Calculated properties

formula	symmetry	system	method	result
AlIn$_7$Sb$_8$	Amm2	[010] axis strained uniaxially by -1%	PET-OMat-S (machine-learned potential)	energy relative to the unstrained cell 0.537 meV/atom; uniaxial stress, positive in tension -0.481 GPa
BaCaZnSe3	P1	P1 order with 67% unlike pairs	GGA-PBEsol	hole mass (harmonic mean over directions) 0.446 m_e; energy relative to the Cmcm order 86.79 meV/atom
Au$_2$CoInPd	P3m1	[0001] axis strained uniaxially by -2%	r²SCAN	mean transverse strain 0.695 %
Pt$_2$S$_2$Se$_4$Ta	P3m1	[11$\bar{2}$0] axis strained uniaxially by -1%	DFT-LDA	density of states within about 0.2 eV of the Fermi level 0.277 states/eV per atom